At the MACE-MPA-0 (machine-learned potential) level, Ni2PtAuBi6 (Pm) shows a formation energy of -0.10 eV per atom.
At the r2SCAN+rVV10 level, ordered Cd0.5Zn0.5S0.75Se0.25 (Fmm2) (remark: doubtful: it includes the strain energy of another functional's geometry) shows a formation energy of -0.87 eV per atom.
At the r2SCAN+rVV10 level, In3Se2S2 (C2/m) shows a formation energy of -0.72 eV per atom.
At the r2SCAN+D3(BJ) level, InAlS3 (C2/m) shows a formation energy of -0.99 eV per atom.
At the r2SCAN+D3(BJ)-ATM level, Ca3LaGe2 (Pmc2_1) (remark: doubtful: it includes the strain energy of another functional's geometry) shows a formation energy of -0.70 eV per atom.
At the HSE06+D3(BJ) level, an ultrathin sheet of VCl3 (vanadium(III) chloride) (C2/m) (1L) (remark: doubtful: it includes the strain energy of another functional's geometry) shows a formation energy of -1.62 eV per atom.
At the DFT (r2SCAN) level, La2Si2O7 (C2/m) shows a formation energy of -3.48 eV per atom.
At the r2SCAN+D3(BJ) level, Hg3Mg6SeS5Te3 (P31m) (remark: doubtful: it includes the strain energy of another functional's geometry) shows a formation energy of -1.04 eV per atom.
According to DFT (r2SCAN), Li2Mg2BiAs (P-4m2) has a formation energy of -0.70 eV per atom.
According to BEEF-vdW, Zr4Co3RuSi4 (P-1) (remark: doubtful: it includes the strain energy of another functional's geometry) has a formation energy of -0.81 eV per atom.
At the HSE06+D3(BJ) level, an ultrathin sheet of HfTaTi2Se8 (Cm) (1L) (remark: doubtful: it includes the strain energy of another functional's geometry) shows a formation energy of -1.05 eV per atom.
At the DFT (LDA) level, Ba6Zn3InGe4 (C2) (remark: doubtful: it includes the strain energy of another functional's geometry) shows a formation energy of -0.49 eV per atom.